{"compound": "Cs2RbAg(001) surface", "space_group": "P21/m", "method": "r²SCAN", "surface energy per unit area [J/m^2]": 0.09}
{"compound": "NaTaTe2", "space_group": "P63/mmc", "system": "(10-12) surface", "method": "r²SCAN", "surface energy per unit area [J/m^2]": 0.39}
{"compound": "NiPt3Ge4Te4", "space_group": "R3", "system": "(01-12) surface, no spin", "method": "r²SCAN+rVV10", "surface energy per unit area [J/m^2]": 1.21}
{"compound": "Au3SbS3(40-41) surface", "space_group": "R3c", "method": "r²SCAN", "remark": "may be polar", "surface energy per unit area [J/m^2]": 0.43}
{"compound": "cesium magnesium tribromide (CsMgBr3)", "space_group": "Pm-3m", "system": "(210) face", "method": "r²SCAN", "surface energy per unit area [J/m^2]": 0.20}
{"compound": "ZrNb3O6(10-11) surface", "space_group": "R-3", "method": "r²SCAN", "surface energy per unit area [J/m^2]": 1.00}
{"compound": "P2Te2S", "space_group": "R-3m", "system": "(0001) surface", "method": "r²SCAN+rVV10", "surface energy per unit area [J/m^2]": 0.19}
{"compound": "Li2CuTaSe4", "space_group": "P-42m", "system": "(110) surface", "method": "r²SCAN", "surface energy per unit area [J/m^2]": 0.26}
{"compound": "BiSnTe4(0001) surface", "space_group": "P-3m1", "method": "r²SCAN", "surface energy per unit area [J/m^2]": 0.06}
{"compound": "Li2LaGaS4", "space_group": "I-42m", "system": "(101) surface", "method": "r²SCAN", "surface energy per unit area [J/m^2]": 0.62}
{"compound": "Na2MgMnF6", "space_group": "R3", "system": "(01-12) surface", "method": "r²SCAN+U", "surface energy per unit area [J/m^2]": 0.69}
{"compound": "NaScSe(001) surface", "space_group": "P4/nmm", "method": "r²SCAN+rVV10", "surface energy per unit area [J/m^2]": 0.29}
{"compound": "famatinite (Cu3SbS4)", "system": "(112) face", "method": "r²SCAN", "surface energy per unit area [J/m^2]": 0.33}
{"compound": "Cs3In5Cl12(321) surface", "space_group": "Im-3m", "method": "r²SCAN+rVV10", "remark": "perhaps lowered by a distortion", "surface energy per unit area [J/m^2]": 0.11}
{"compound": "HgSnSe3(100) surface", "space_group": "C222", "method": "r²SCAN+rVV10", "surface energy per unit area [J/m^2]": 0.24}
{"compound": "ZrSi2O6", "space_group": "C2/c", "system": "(11-1) surface", "method": "r²SCAN", "surface energy per unit area [J/m^2]": 1.00}
{"compound": "Zn5Ga20O2N22(010) surface", "space_group": "Imm2", "method": "r²SCAN", "surface energy per unit area [J/m^2]": 0.92}
{"compound": "Ni3Be2Si2(10-11) surface", "space_group": "R-3m", "system": "no spin", "method": "r²SCAN", "surface energy per unit area [J/m^2]": 1.95}
{"compound": "Ta3Mo4Re2Fe(215) surface", "space_group": "P4/mmm", "method": "r²SCAN", "surface energy per unit area [J/m^2]": 3.26}
{"compound": "CsAl2I6F(111) surface", "space_group": "Pa-3", "method": "r²SCAN", "remark": "perhaps lowered by a distortion", "surface energy per unit area [J/m^2]": 0.04}
{"compound": "praseodymium mononitride (PrN)", "space_group": "R3m", "system": "(01-12) face", "method": "r²SCAN+rVV10", "remark": "may be polar", "surface energy per unit area [J/m^2]": 1.04}
{"compound": "ordered CdTe0.5S0.5(102) surface", "space_group": "I-42d", "method": "r²SCAN", "surface energy per unit area [J/m^2]": 0.34}
{"compound": "BaSnTeO6", "space_group": "P312", "system": "(0001) surface", "method": "r²SCAN", "surface energy per unit area [J/m^2]": 0.82}
{"compound": "AgScSe2(001) surface", "space_group": "I41/amd", "method": "r²SCAN", "remark": "perhaps lowered by a distortion", "surface energy per unit area [J/m^2]": 0.35}
{"compound": "Bi4As4O11S(10-1) surface", "space_group": "Pc", "method": "r²SCAN+D4", "surface energy per unit area [J/m^2]": 0.54}
{"compound": "Nb4BAs3(10-17) surface", "space_group": "P63/mmc", "method": "GGA-PBEsol", "surface energy per unit area [J/m^2]": 2.23}
{"compound": "BeSiSb2(111) surface", "space_group": "I-42d", "method": "r²SCAN+rVV10", "remark": "may be polar", "surface energy per unit area [J/m^2]": 1.02}
{"compound": "MgB12C2(010) surface", "space_group": "Imma", "method": "r²SCAN", "surface energy per unit area [J/m^2]": 2.81}
{"compound": "CuHg2CdGaTe5(010) surface", "space_group": "C2221", "method": "r²SCAN+rVV10", "surface energy per unit area [J/m^2]": 0.32}
{"compound": "RbTlGa2Te3", "space_group": "C2/m", "system": "(10-1) surface", "method": "r²SCAN+rVV10", "remark": "perhaps lowered by a distortion", "surface energy per unit area [J/m^2]": 0.31}
{"compound": "La3CuN3(110) surface", "space_group": "P4/mmm", "method": "r²SCAN", "surface energy per unit area [J/m^2]": 0.79}
{"compound": "Co5Ni7(061) surface", "space_group": "Cmmm", "method": "r²SCAN", "surface energy per unit area [J/m^2]": 2.24}